G0W0 from r2SCAN run on Ge2ON2 in #36 finished: calculated minimum direct gap minus fundamental gap from G0W0, excluding exciton binding = 0.21 eV
G0W0 from r2SCAN run on CsAlSe2 in C2/c finished: calculated minimum direct gap minus fundamental gap from G0W0, excluding exciton binding = 0.01 eV
G0W0 from r2SCAN run on Rb2Zn2O3 in C2/m finished: calculated minimum direct gap minus fundamental gap from G0W0, excluding exciton binding = 0.00 eV
G0W0 from r2SCAN run on ZrHfN2IBr in #11 finished: calculated minimum direct gap minus fundamental gap from G0W0, excluding exciton binding = 0.00 eV
G0W0 from r2SCAN run on rocksalt SrO finished: calculated minimum direct gap minus fundamental gap from G0W0, excluding exciton binding = 0.13 eV
G0W0 from r2SCAN run on ordered MgTe0.75Se0.25 in #115 finished: calculated minimum direct gap minus fundamental gap from G0W0, excluding exciton binding = 0.00 eV
G0W0 from r2SCAN run on B1 ZnS finished: calculated minimum direct gap minus fundamental gap from G0W0, excluding exciton binding = 2.63 eV
G0W0 from r2SCAN run on InOCl in Pmmn finished: calculated minimum direct gap minus fundamental gap from G0W0, excluding exciton binding = 0.27 eV
G0W0 from r2SCAN run on zircon-type VHoO4 (remark: 4f levels left out) finished: calculated minimum direct gap minus fundamental gap from G0W0, excluding exciton binding = 0.00 eV
G0W0 from r2SCAN run on MoV2HfO10 in #31 finished: calculated minimum direct gap minus fundamental gap from G0W0, excluding exciton binding = 0.08 eV
G0W0 from r2SCAN run on CdTmCsTe3 in #63 (remark: 4f levels left out) finished: calculated minimum direct gap minus fundamental gap from G0W0, excluding exciton binding = 0.04 eV
G0W0 from r2SCAN run on Ga5O6N in #12 finished: calculated minimum direct gap minus fundamental gap from G0W0, excluding exciton binding = 0.03 eV
G0W0 from r2SCAN run on Sn3GeO8 in Immm finished: calculated minimum direct gap minus fundamental gap from G0W0, excluding exciton binding = 0.00 eV
G0W0 from r2SCAN run on Al4Ga2O9 in #12 finished: calculated minimum direct gap minus fundamental gap from G0W0, excluding exciton binding = 0.06 eV
G0W0 from r2SCAN run on GeSiS3 in #14 finished: calculated minimum direct gap minus fundamental gap from G0W0, excluding exciton binding = 0.02 eV
G0W0 from r2SCAN run on ilmenite-type ZnSiO3 in R-3 finished: calculated minimum direct gap minus fundamental gap from G0W0, excluding exciton binding = 0.21 eV